{"compound": "InGaZnO4", "space_group": "P2/m", "system": "vanadium (V, which isn't a vacancy) on Ga's site, Ga and Zn ordered in rows, charge +1, spin 1/2, about Cs symmetry, nucleus: O with 1 V at 1.71 Å and 2 Zn at 2.05 Å, 1.71 Å from the atom with the most spin", "method": "DD-PBE0 on HSE06 geometries", "isotropic ¹⁷O hyperfine coupling a [MHz]": 7.93, "axial ¹⁷O hyperfine coupling b (A∥ = a + 2b) [MHz]": 1.72, "quadrupole coupling eQVzz/h of ¹⁷O [MHz]": 2.21, "net spin on the atom (in its Voronoi cell) [electrons]": -0.046}
{"compound": "alpha-quartz SiO2", "space_group": "P3221", "system": "interstitial O, charge -1, spin 1/2, about C1 symmetry, nucleus: O with 2 Si at 1.60 Å, 2.73 Å from the atom with the most spin", "method": "HSE06", "isotropic ¹⁷O hyperfine coupling a [MHz]": -6.71, "axial ¹⁷O hyperfine coupling b (A∥ = a + 2b) [MHz]": -1.77, "quadrupole coupling eQVzz/h of ¹⁷O [MHz]": -5.66, "field-gradient asymmetry η": 0.05, "net spin on the atom (in its Voronoi cell) [electrons]": 0.010, "net s spin on the atom (in its PAW sphere) [electrons]": 0.001}
{"compound": "m-hafnium oxide", "system": "V_O center, charge -2, spin 1, on the O site with 4 Hf at a mean 2.20 Å, about C1 symmetry, nucleus: O with 4 Hf at 2.11 to 2.25 Å, 4.53 Å from the atom with the most spin", "method": "r2SCAN on HSE06 geometries", "remark": "the ground state is unsure; in a test radical the isotropic part was over 25% off the all-electron value", "isotropic ¹⁷O hyperfine coupling a [MHz]": -3.83, "axial ¹⁷O hyperfine coupling b (A∥ = a + 2b) [MHz]": -1.63}
{"compound": "alpha-alumina", "space_group": "R-3c", "system": "As_Al center, charge +1, spin 1/2, about C3 symmetry, nucleus: O with 3 Al at 1.89 to 2.02 Å and 1 As at 2.00 Å, 2.0 Å from the atom with the most spin, mean of 3 alike", "method": "DD-PBE0 on HSE06 geometries", "remark": "this charge is never the stable one", "isotropic ¹⁷O hyperfine coupling a [MHz]": -46.0, "axial ¹⁷O hyperfine coupling b (A∥ = a + 2b) [MHz]": -14.3, "net spin on the atom (in its Voronoi cell) [electrons]": 0.080}
{"compound": "HfSiO4", "space_group": "I41/amd", "system": "Al on Si's site, charge +1, spin 1, about C2 symmetry, nucleus: O with 1 Al at 1.79 Å and 2 Hf at 2.19 to 2.36 Å, with the most spin, mean of 2 alike", "method": "r2SCAN on HSE06 geometries", "remark": "a lower, rearranged state exists; in a test radical the isotropic part was over 25% off the all-electron value", "isotropic ¹⁷O hyperfine coupling a [MHz]": -40.7, "axial ¹⁷O hyperfine coupling b (A∥ = a + 2b) [MHz]": -50.7}
{"compound": "wurtzite ZnO", "space_group": "P63mc", "system": "Sn on Zn's site next to a vacancy of Zn, charge +2, spin 1, about Cs symmetry, nucleus: O with 4 Zn at 1.95 to 1.99 Å, 3.02 Å from the atom with the most spin, mean of 2 alike", "method": "PBEsol on HSE06 geometries", "isotropic ¹⁷O hyperfine coupling a [MHz]": -0.49, "axial ¹⁷O hyperfine coupling b (A∥ = a + 2b) [MHz]": -2.97, "quadrupole coupling eQVzz/h of ¹⁷O [MHz]": -0.62, "net spin on the atom (in its Voronoi cell) [electrons]": 0.042}
{"compound": "rutile tin dioxide", "space_group": "P4_2/mnm", "system": "V_Sn center, charge -1, spin 1/2, about C1 symmetry, nucleus: O with 1 O at 1.31 Å and 2 Sn at 2.25 to 2.26 Å, 1.31 Å from the atom with the most spin", "method": "DD-PBE0 on HSE06 geometries", "remark": "the state is in doubt", "isotropic ¹⁷O hyperfine coupling a [MHz]": -39.0, "axial ¹⁷O hyperfine coupling b (A∥ = a + 2b) [MHz]": -61.8, "quadrupole coupling eQVzz/h of ¹⁷O [MHz]": -13.7, "net spin on the atom (in its Voronoi cell) [electrons]": 0.342}
{"compound": "monoclinic gallium oxide", "system": "O_i center, charge -1, spin 1/2, about Ci symmetry, nucleus: O with 2 Ga at 2.00 Å and 2 O at 2.13 Å, part of the defect and with the most spin", "method": "PBEsol on HSE06 geometries", "remark": "this charge is never the stable one", "isotropic ¹⁷O hyperfine coupling a [MHz]": -27.8, "axial ¹⁷O hyperfine coupling b (A∥ = a + 2b) [MHz]": -98.4, "quadrupole coupling eQVzz/h of ¹⁷O [MHz]": -7.70, "net spin on the atom (in its Voronoi cell) [electrons]": 0.597}
{"compound": "m-zirconia", "system": "C_i center, charge +3, spin 1/2, about C1 symmetry, nucleus: O with 1 C at 1.35 Å and 3 Zr at 2.21 to 2.35 Å, 1.35 Å from the atom with the most spin", "method": "r2SCAN on HSE06 geometries", "remark": "this charge is never the stable one; in a test radical the isotropic part was over 25% off the all-electron value", "isotropic ¹⁷O hyperfine coupling a [MHz]": -42.4, "axial ¹⁷O hyperfine coupling b (A∥ = a + 2b) [MHz]": -18.1}
{"compound": "bixbyite indium oxide", "space_group": "Ia-3", "system": "N_i center, charge +1, spin 1, about C1 symmetry, nucleus: O with 4 In at 2.16 to 2.26 Å, 2.78 Å from the atom with the most spin", "method": "HSE06", "isotropic ¹⁷O hyperfine coupling a [MHz]": -6.70, "axial ¹⁷O hyperfine coupling b (A∥ = a + 2b) [MHz]": -2.20, "quadrupole coupling eQVzz/h of ¹⁷O [MHz]": 2.10, "field-gradient asymmetry η": 0.39, "net spin on the atom (in its Voronoi cell) [electrons]": 0.039, "net s spin on the atom (in its PAW sphere) [electrons]": 0.002}
{"compound": "sinoite (disilicon dinitride oxide)", "system": "Zn_Si center, charge -1, spin 1/2, about C1 symmetry, nucleus: O with 2 Si at 1.62 to 1.63 Å, 2.71 Å from the atom with the most spin", "method": "r2SCAN on HSE06 geometries", "remark": "in a test radical the isotropic part was over 25% off the all-electron value", "isotropic ¹⁷O hyperfine coupling a [MHz]": -4.97, "axial ¹⁷O hyperfine coupling b (A∥ = a + 2b) [MHz]": -4.58}
{"compound": "ordered Hf0.5Zr0.5O2", "space_group": "Pc", "system": "O_i–O_i pair, polar orthorhombic phase, Hf and Zr in alternate (001) planes, charge +1, spin 1/2, about C1 symmetry, nucleus: O with 2 Zr at 2.07 to 2.18 Å and 1 Hf at 2.08 Å, 2.64 Å from the atom with the most spin", "method": "DD-PBE0 on HSE06 geometries", "remark": "this charge is never the stable one", "isotropic ¹⁷O hyperfine coupling a [MHz]": -4.93, "axial ¹⁷O hyperfine coupling b (A∥ = a + 2b) [MHz]": -3.86, "quadrupole coupling eQVzz/h of ¹⁷O [MHz]": 2.22, "net spin on the atom (in its Voronoi cell) [electrons]": 0.021}